Simulation summary

1. Ga₂Al₂GeO₈(0 0 1) surface [C2/m, no. 12], film thickness 15.2 Å: MS2 (remark: doubtful: it includes the strain energy of another functional's geometry) surface formation energy 1.52 J/m^2